DFT results

interstitial H in amorphous In-Hf-Zn oxide (In:Hf:Zn = 3:1:2), mean over samples by HSE06 (remark: a learned potential made the glass; the activation energy is too high, to judge by measurements on In-Ga-Zn oxides) -> minimax barrier for long-range diffusion starting at the lowest-energy site, charge state +1 1.31 eV
H interstitial in amorphous InGaZnO4 (cooling rate 270 K/ps), 168-atom supercell, sample 5 by HSE06 (remark: a learned potential made the glass; the activation energy is too high, to judge by measurements) -> minimax barrier for long-range diffusion starting at the lowest-energy site, charge state +1 0.99 eV
interstitial H in amorphous In2O3 (in cells of 150 atoms), sample mean by HSE06 (remark: a learned potential made the glass; the activation energy is too high, to judge by measurements on In-Ga-Zn oxides) -> minimax barrier for long-range diffusion starting at the lowest-energy site, charge state +1 1.36 eV
interstitial H in amorphous In-Ge oxide (In:Ge = 5:1), 155-atom sample no. 2 by HSE06 (remark: a learned potential made the glass; the activation energy is too high, to judge by measurements on In-Ga-Zn oxides; corrected for the glass's own relaxation) -> minimax barrier for long-range diffusion starting at the lowest-energy site, charge state +1 1.44 eV